Calculated properties

Within rev-vdW-DF2, dissociation of adsorbed HCl into adsorbed Cl and H on Si-terminated TaSi2(10-12) precovered with 9.2 Cl per nm² (in-plane cell area 1.53 nm²) (remark: the layer has a lower arrangement that the search missed; the surface itself rearranges; the layer rearranges into a higher form than its reference, and a lower one may exist; may include a further rebuilding of the surface; the layer is metastable) is found to have a Cl-H distance in the transition state (breaking bond) of 1.36 Å, a magnitude of the transition state's imaginary frequency (rigid slab) of 471 cm-1, a net Bader charge on the adsorbate in the transition state of -0.07 e and a zero-point correction to the forward barrier of -0.03 eV.
dissociation of adsorbed HCl into adsorbed Cl and H on Si-terminated CoSi2(111) precovered with 9.9 Cl per nm² (in-plane cell area 1.12 nm²) was studied in rev-vdW-DF2 (remark: the layer has a lower arrangement that the search missed; the surface itself rearranges; counts from the reactant's rearranged layer; may include a further rebuilding of the surface), where its Cl-H distance in the transition state (breaking bond) equals 1.55 Å, its magnitude of the transition state's imaginary frequency (rigid slab) equals 780 cm-1, its net Bader charge on the adsorbate in the transition state equals -0.27 e and its zero-point correction to the forward barrier equals -0.08 eV.